Simulation summary

According to HSE06+D3(BJ), Bi1 S2 Sb1 Te1 (#10) (remark: doubtful: the cell and its end members may not have kept one structure) has a formation energy referenced to the R-3m phases of Bi2S2Te and Sb2S2Te of -0.455 meV/atom.